First-principles data

tetragonal Ba₂OTe (P4/nmm)
functional: G0W0+BSE
refractive index at 589 nm including excitonic effects: 2.372